Simulation summary

| crystal | case | functional | remark | result |
|---|---|---|---|---|
| clean (0001)-oriented α-Al2O3 surface | O atom (in C4H10AlO; bonded to C and Al, and to Al of the surface) of reacted AlMe2(OiPr) (split into C4H10AlO (on Al and O) and CH3 (on Al)), adsorbed at a surface density of 0.73 × 10¹⁴ per cm² | PBEsol ΔSCF on r2SCAN+rVV10 geometries | its lab check passed, but had no case like this; other products may be lower | core-level O 1s binding energy (from the vacuum level of the adsorbate-free surface, calibrated to one measured line) 537.65 eV; core-level O 1s binding-energy shift (relative to the substrate's own line) 2.18 eV |
| α-cristobalite SiO2(101) slab with single (Q3) silanols at a coverage of 4.9 nm⁻² | O atom (in C6H14O3V; bonded to C and V; one of 2 alike) of the adsorbed product of the step O-H* + VO(OiPr)3 → O-VO(OiPr)2* + iPrOH, adsorbed at a surface density of 0.61 × 10¹⁴ per cm² | HSE06 ΔSCF on r2SCAN+rVV10 geometries | its lab check passed, but had no case like this; the product may have lower forms | core-level O 1s binding energy (from the vacuum level of the adsorbate-free surface, calibrated to one measured line) 537.41 eV; core-level O 1s binding-energy shift (relative to the substrate's own line) -0.54 eV |
| fluorinated (001)-oriented m-HfO2 slab with 7.6 bridge-bonded F atoms per nm² | O atom (bonded to Mo) of intact adsorbed MoO2Cl2, adsorbed at a surface density of 0.95 × 10¹⁴ per cm² | r2SCAN ΔSCF on r2SCAN+rVV10 geometries | its lab check passed, but had no case like this; one of several forms of this termination; the surface is metastable, as it has a lower form; partly dissociated, with a bond stretched by over 18% | core-level O 1s binding energy (from the vacuum level of the adsorbate-free surface, calibrated to one measured line) 537.37 eV; core-level O 1s binding-energy shift (relative to the substrate's own line) 0.93 eV; initial-state part of the O 1s shift (relative to the substrate's own line) 1.18 eV; final-state (screening) part of the O 1s shift (relative to the substrate's own line) -0.25 eV |